First-principles data

HfSn$_{2}$SiS$_{2}$Se$_{6}$ (Cm, no. 8) | r2SCAN+D3(BJ) | enthalpy of formation -0.7 eV/atom